[PBEsol] Rh5Ga2As (Pbam), +0.5% biaxial strain in the (100) plane: distance from Ga to its farthest first-shell neighbor = 2.948 Å, out-of-plane strain ε⊥ for the (100) orientation = -0.614 %
[PBEsol] orthorhombic InGa2N3 (indium gallium nitride) (Cmc2_1): distance from Ga to its farthest first-shell neighbor = 1.975 Å
[PBEsol] α-Ga, -1% axial strain in the [010] direction: distance from Ga to its farthest first-shell neighbor = 2.793 Å, ⟨ε⊥⟩ = 0.282 %
[PBE] monoclinic GaAlN2O8 (C2), under biaxial strain of +0.8% in the (001) plane: distance from Ga to its farthest first-shell neighbor = 1.928 Å, out-of-plane strain ε⊥ for the (001) orientation = -0.586 %
[PBEsol] orthorhombic Ga2PAs (Pmn2_1), +1.6% axial strain in the [010] direction: distance from Ga to its farthest first-shell neighbor = 2.462 Å, ⟨ε⊥⟩ = -0.361 %
[PBE] monoclinic ScGa3Al2N6 (scandium gallium aluminum nitride) (Cm), -0.75% axial strain in the [100] direction: distance from Ga to its farthest first-shell neighbor = 2.013 Å, ⟨ε⊥⟩ = 0.197 %
[PBE] monoclinic Ga7AlAs8 (gallium aluminum arsenide) (Cm), under biaxial strain of +2% in the (100) plane: distance from Ga to its farthest first-shell neighbor = 2.533 Å, out-of-plane strain ε⊥ for the (100) orientation = -0.886 %
[PBE] orthorhombic GaAlN2 (gallium aluminum nitride) (Pmn2_1), under biaxial strain of -0.8% in the (001) plane: distance from Ga to its farthest first-shell neighbor = 1.969 Å, out-of-plane strain ε⊥ for the (001) orientation = 0.380 %